Computed values

We ran HSE06 on InNbO3 [R-3] and found that its calculated band gap is 2.2 eV.